First-principles data

Calculations on ordered HgS<sub>0.2</sub>Se<sub>0.8</sub> (I4/mmm) with HSE (remark: without LO-TO splitting) yield a highest zone-center phonon frequency of 184 cm⁻¹.